First-principles data

Calculations on the etch step (*O)SiF(CH3)2 + H2O(g) → *OH + SiF(CH3)2(OH)(g) (H2O breaking the last Si-O back bond) on α-cristobalite SiO2(101) with 4.9 single silanols per nm² (1.63 nm² cell) with HSE06-D3(BJ)//r2SCAN+rVV10 with a ωB97M-V cluster correction (remark: not checked against measurements) yield an energy change on adsorption of the intact reactant (negative if bound) of -0.65 eV, a reaction energy from separated reactants to separated products of 0.52 eV, a ΔE (separated reactants → adsorbed products) of -0.30 eV and a desorption energy of the gas-phase product of 0.82 eV.
Calculations on the reaction SiCl4(g) → SiCl3* + Cl* (dissociative adsorption) at neighbouring atoms of two dimers in one row (bare Si and bare Si) on Si(001)-(2×1) with all other surface sites capped by H (2.36 nm² surface cell) with HSE06-D3(BJ)//r2SCAN+rVV10 (remark: not checked against measurements) yield an energy of adsorption before reaction, with negative values for bound states of -0.56 eV and a ΔE_rxn from the separated reactants to the product of -2.91 eV.